DFT results

triclinic C₂₈H₂₀N₂O₄ (#2) / r2SCAN+SOC / spin splitting of the valence band: 0.00 meV / coefficient α of the SOC-induced valence-band spin splitting: 0.00 eV Å / conduction-electron spin splitting: 0.00 meV / linear spin-splitting coefficient of the conduction band: 0.00 eV Å
triclinic K₂Se₃Sn (#2) / r2SCAN+SOC / spin splitting of the valence band: 0.00 meV / coefficient α of the SOC-induced valence-band spin splitting: 0.00 eV Å / conduction-electron spin splitting: 0.00 meV / linear spin-splitting coefficient of the conduction band: 0.00 eV Å
LiLaNiSn (F-43m) / r2SCAN+SOC / spin splitting of the valence band: 20 meV / conduction-electron spin splitting: 0.00 meV
CsTlSnSe3 (C2/m) / r2SCAN+SOC / spin splitting of the valence band: 0.00 meV / coefficient α of the SOC-induced valence-band spin splitting: 0.00 eV Å / conduction-electron spin splitting: 0.00 meV / linear spin-splitting coefficient of the conduction band: 0.00 eV Å
monoclinic Cs₂GeMgO₄ (#7) / r2SCAN+SOC / spin splitting of the valence band: 7 meV / coefficient α of the SOC-induced valence-band spin splitting: 0.07 eV Å / conduction-electron spin splitting: 0.00 meV
triclinic ordered AgTe₀.₅S₀.₅ (#1) / r2SCAN+SOC / spin splitting of the valence band: 100 meV / conduction-electron spin splitting: 50 meV
orthorhombic LiNaO₇P₂Zn (#20) / r2SCAN+SOC / spin splitting of the valence band: 0.00 meV / conduction-electron spin splitting: 0.00 meV
C16H26N2O7 (P1) / r2SCAN+SOC / spin splitting of the valence band: 0.00 meV / conduction-electron spin splitting: 0.00 meV